First-principles data

Q: What does r2SCAN give for tetragonal BCu2GaSe4 (space group #82)?
A: The mean electron mass is 0.13 electron masses.

Q: What does PBEsol give for AgInSiTe4 (space group I-4) (remark: doubtful)?
A: The mean electron mass is 0.11 electron masses.